Simulation summary

| compound | system | functional | remark | thermodynamically stable charge state for all Fermi levels in the GaN gap [e] |
|---|---|---|---|---|
| an N dangling bond (backed by two Si and one Ga) with added H near the interface of Si3N4 on the polar faces of GaN | 1.1 Å into the amorphous Si3N4 from interface 1, the Ga face, (0001), of GaN against Si3N4 | HISS | one site in one model; shallow levels aren't counted; a lower structure may be missing; a form with H as a separate proton is probably lower | 0.00 |